Crystal & Space group & Case & Functional & Remark & Substitutional energy [eV] \\
\hline
Ni2ScB & #153 & Pt substitutional on Ni (Pt_Ni), substituted fraction x = 1/18 & DFT (r2SCAN) & - & -0.9 \\
stannite-type SnHgCu2Se4 & - & Mg substitutional on Sn (Mg_Sn), substituted fraction x = 1/4 & DFT (r2SCAN) & - & -1.1 \\
ZrHf3CN3 & #221 & O substitutional on N (O_N), substituted fraction x = 1/12 & MACE-MPA-0 (machine-learned potential) & - & -1.5 \\
CoLaC & #131 & Sr substitutional on La (Sr_La), substituted fraction x = 1/8 & DFT (r2SCAN) & - & 1.3 \\
NbYN2 & #194 & vanadium substitutional on Nb, substituted fraction x = 1/8 & hybrid DFT (HSE06) & doubtful: it includes the strain energy of another functional's geometry & 1.3 \\
CaGe2O5 & P-1 & C substituting for O (site 1 of 5), 1 in 20 & MACE-MPA-0 (machine-learned potential) & doubtful & 7.3 \\
GaSc3O & #194 & Sn substitutional on Ga (Sn_Ga), substituted fraction x = 1/6 & DFT-PBEsol & - & -0.4 \\
SnAsTe3 & - & Al substitutional on As (Al_As) in a sheet, substituted fraction x = 1/7 & DFT (LDA) & doubtful: it includes the strain energy of another functional's geometry & -1.1 \\
IrBi3O7 & Cmcm & S substituting for O (site 2 of 4), 1 in 28 & hybrid DFT (HSE06) & - & 1.6 \\
arsenopyrite-type IrN2 & - & Ta substitutional on Ir (Ta_Ir), substituted fraction x = 1/12 & DFT (r2SCAN) & doubtful & -2.1 \\
TiZr2Si2 & #127 & Sc substitutional on Ti (Sc_Ti), substituted fraction x = 1/6 & DFT (r2SCAN) & - & 0.1 \\
rock-salt CdS & #225 & Ca substitutional on Cd (Ca_Cd), substituted fraction x = 1/16 & DFT-PBEsol & - & -3.3 \\
Sn6SiO8 & #119 & Ti substitutional on Sn (Ti_Sn), substituted fraction x = 1/12 & DFT (r2SCAN) & - & -1.0 \\
PtSi2 & #58 & Al substitutional on Si (Al_Si), substituted fraction x = 1/16 & DFT-PBEsol & - & 0.1 \\
Al3Ga4CuLa2 & #21 & Sn substitutional on Ga (Sn_Ga) (site 2 of 3), substituted fraction x = 1/12 & PET-OMAD-S (machine-learned potential) & - & 0.5 \\
Zn2SiO4 & I-42d & C substituting for Si, 1 in 8 & DFT-PBEsol & - & 5.5 \\
AlCuPt & #164 & Pd substitutional on Pt (Pd_Pt), substituted fraction x = 1/12 & hybrid DFT (HSE06) & - & 0.3 \\
LaAu2ZnGa & I-4m2 & Ag substituting for Au, 1 in 10 & DFT-PBEsol & - & 0.8 \\
HfCuNS & #166 & As substitutional on S (As_S), substituted fraction x = 1/8 & optPBE-vdW & - & 1.8 \\
Zn2Cd2Be3Se7 & #8 & As substitutional on Se (As_Se) (site 2 of 7), substituted fraction x = 1/21 & DFT-PBEsol & - & 2.2 \\
GaB4P4Sb & #82 & C substitutional on P (C_P), substituted fraction x = 1/16 & MACE-MPA-0 (machine-learned potential) & - & 1.5 \\
Cu6PdPt5 & #10 & Ag substitutional on Pt (Ag_Pt) (next to 8 Cu and 4 Pt), substituted fraction x = 1/10 & PET-OMat-S (machine-learned potential) & - & 0.3 \\
Ni2Ge & #189 & As substitutional on Ge (As_Ge) (site 1 of 2), substituted fraction x = 1/9 & DFT-PBEsol & - & 0.1 \\
Pt4ScMgSi2 & #38 & Au substitutional on Pt (Au_Pt) (site 2 of 2), substituted fraction x = 1/12 & r²SCAN+SOC & doubtful: it includes the strain energy of another functional's geometry & 0.9 \\
MnCaF6 & #148 & Cu substitutional on Ca (Cu_Ca), substituted fraction x = 1/4 & DFT (LDA) & doubtful: it includes the strain energy of another functional's geometry & 8.6 \\
ordered HfS0.5Se1.5 & - & Te substitutional on Se (Te_Se) (site 1 of 3) in a sheet, substituted fraction x = 1/18 & SevenNet-0 (machine-learned potential) & - & 0.7 \\
In2AsSb & P4/nmm & N substituting for As, 1 in 8 & DFT-PBEsol & - & 1.9 \\
Ta2HfK3O9 & #164 & Sb substitutional on Ta (Sb_Ta), substituted fraction x = 1/6 & r²SCAN+D3(BJ)-ATM+SOC & doubtful: it includes the strain energy of another functional's geometry & 5.6 \\
AlGa2Pt4Sr & #166 & Ca substitutional on Sr (Ca_Sr), substituted fraction x = 1/4 & DFT (r2SCAN) & - & 0.0 \\
Ga2Ag3Sc2 & #12 & Zn substitutional on Ga (Zn_Ga), substituted fraction x = 1/8 & hybrid DFT (HSE06) & - & 0.4 \\
L21 Co2MnSi & - & Nb substitutional on Si (Nb_Si), substituted fraction x = 1/8 & DFT (r2SCAN) & - & 1.8 \\
Pb2HgSr4 & #166 & In substitutional on Pb (In_Pb), substituted fraction x = 1/8 & MS1 & doubtful: it includes the strain energy of another functional's geometry & 0.9 \\